Simulation summary

We ran DD-r2SCAN on a missing hafnium atom (V_Hf) in monoclinic hafnium(IV) oxide (N↑ − N↓ equivalent to 1 μB at q = -1 and 0 μB at q = -2, higher-lying local minimum at q = -2) (remark: one charge is never the lowest (negative U); such values missed their lab check) and found that its vertical emission energy if radiative (electron capture at charge -1) is 1.68 eV and its vertical photoionization energy (electron release from charge -2) is 5.52 eV.
When substitutional tantalum (Ta_Si) in elemental silicon (μ_tot(q = +1) = 0 μB, μ_tot(q = 0) = 1 μB) is calculated with DD-r2SCAN (remark: such values missed their lab check), the vertical emission energy if radiative (electron capture at charge +1) is 0.33 eV, the vertical photoionization energy (electron release from charge 0) is 0.95 eV, the vertical emission energy if radiative (hole capture at charge 0) is 0.20 eV and the vertical photoionization energy (hole release from charge +1) is 0.82 eV.